Calculated properties

[r2SCAN+rVV10] As₂Se₃ (C2/m), Au at an interstitial site: Q_Bader(Au), q = +1 = -0.01 e, Q_Bader(Au), q = -1 = -0.06 e